{"compound": "substrate-free Hf0.5Zr0.5O2 film with a thickness of 10 cation layers, cut parallel to the (101) plane of the polar Pca21 crystal", "system": "polarization along the c axis, alternating Hf/Zr layers, bare surfaces", "method": "r2SCAN+rVV10", "remark": "not checked against measurements", "effective coordination number CN_eff for cation plane 1, starting from the surface with positive polarization charge": 5.2, "effective coordination number CN_eff for cation plane 2, starting from the surface with positive polarization charge": 6.6, "effective coordination number CN_eff for cation plane 3, starting from the surface with positive polarization charge": 6.6, "effective coordination number CN_eff for cation plane 4, starting from the surface with positive polarization charge": 6.6, "effective coordination number CN_eff for cation plane 5, starting from the surface with positive polarization charge": 6.6, "effective coordination number CN_eff for cation plane 6, starting from the surface with positive polarization charge": 6.5}
{"compound": "T-phase (P42/nmc) HfO2 (110) film with 6 layers of metal ions and vacuum on both sides", "system": "hkl for a 3.6 × 3.6 × 5.2 Å cell, 1×2 in-plane cell, bare, symmetry enforced", "method": "r2SCAN+rVV10", "remark": "not checked against measurements; keeps its phase only while its symmetry is held", "ECoN in cation layer 1 from the surface (mean of both sides)": 5.4, "ECoN in cation layer 2 from the surface (mean of both sides)": 6.3, "ECoN in cation layer 3 from the surface (mean of both sides)": 6.8}
{"compound": "a free-standing (-101) film of 10 cation layers cut from monoclinic (P21/c) ZrO2", "system": "bare", "method": "r2SCAN+rVV10", "remark": "not checked against measurements", "ECoN in cation layer 1 from the surface (mean of both sides)": 4.8, "ECoN in cation layer 2 from the surface (mean of both sides)": 6.8, "ECoN in cation layer 3 from the surface (mean of both sides)": 6.9, "ECoN in cation layer 4 from the surface (mean of both sides)": 6.8, "ECoN in cation layer 5 from the surface (mean of both sides)": 6.8}